First-principles data

IrN2 (P21/c), -0.75% uniaxial strain along [100] | DFT (r2SCAN) | energy relative to the unstrained cell 1.203 meV/atom | uniaxial stress, positive in tension -5.652 GPa
HfZrPtSe₆ (P3m1), -0.5% biaxial strain in the (0001) plane | r2SCAN+rVV10 | energy relative to the unstrained cell 0.606 meV/atom | mean in-plane stress, positive in tension -0.806 GPa
Zr2CoNi (P21/m), -0.5% biaxial strain in the (001) plane | MACE-MPA-0 (machine-learned potential) | energy relative to the unstrained cell 0.337 meV/atom | mean in-plane stress, positive in tension -0.663 GPa
CuInSiS₄ (I4̄), +0.5% biaxial strain in the (001) plane | DFT (r2SCAN) | energy relative to the unstrained cell 0.147 meV/atom | mean in-plane stress, positive in tension 0.216 GPa
ZnO (I4cm), -1.5% biaxial strain in the (110) plane | DFT (PBEsol) | energy relative to the unstrained cell 5.062 meV/atom | mean in-plane stress, positive in tension -3.446 GPa
cobalt phosphosulfide (Pmn2₁), -2% uniaxial strain along [100] | DFT (r2SCAN) | energy relative to the unstrained cell 4.284 meV/atom | uniaxial stress, positive in tension -5.100 GPa
HfFeGa5 (P4/mmm), -1.2% uniaxial strain along [100] | PET-OMAD-S (machine-learned potential) | energy relative to the unstrained cell 1.096 meV/atom | uniaxial stress, positive in tension -1.872 GPa
O3-NaCoO2 (R-3m), -2% biaxial strain in the (0001) plane | DFT (PBEsol) | energy relative to the unstrained cell 9.233 meV/atom
CsTiO₆Cl (P312), -2.4% biaxial strain in the (0001) plane | DFT (LDA) | energy relative to the unstrained cell 14.65 meV/atom | mean in-plane stress, positive in tension -6.499 GPa
ZrAuGa (F-43m), +1.5% uniaxial strain along [001], other dimensions held | DFT (PBEsol) | energy relative to the unstrained cell 2.232 meV/atom | uniaxial stress, positive in tension 2.582 GPa
AlBN₂ (P3m1), +1% biaxial strain in the (0001) plane | DFT (PBEsol) | energy relative to the unstrained cell 2.717 meV/atom | mean in-plane stress, positive in tension 5.306 GPa
AgCuTl₂S₄ (I4̄2m), +3.6% biaxial strain in the (001) plane | DFT (r2SCAN) | energy relative to the unstrained cell 8.265 meV/atom | mean in-plane stress, positive in tension 1.486 GPa